formula & space group & case & functional & remark & result \\
\hline
CaAu₆Si₂ & P4/mmm, #123 & neutral Si antisite on the Au site (8-fold site), 36 atoms per supercell, pure elements as reference & MS1 & doubtful: it includes the strain energy of another functional's geometry & defect formation energy 0.9 eV \\
MnAlB & C2/m, #12 & (010) surface, d_slab = 7.3 Å & PBEsol+DMFT & - & maximum long-time d-shell magnetic moment in the paramagnetic phase 2.434 μ_B; highest instantaneous on-site magnetic moment of the d electrons 2.896 μ_B \\
Nb2CN & P-6m2 & neutral Nb vacancy (next to 6 N), 32-atom cell, from the pure elements & DFT (r2SCAN) & - & defect formation energy 3.3 eV \\
Hf2ZrC3 & C2/m & - & DFT (PBEsol) & - & DOS near E_F (about ±0.4 eV) 0.153 states/eV per atom \\